NaRu(OH)6 (10-11) surface [R-3], another cut by r2SCAN+rVV10 (remark: may be polar) → surface energy 0.57 J/m2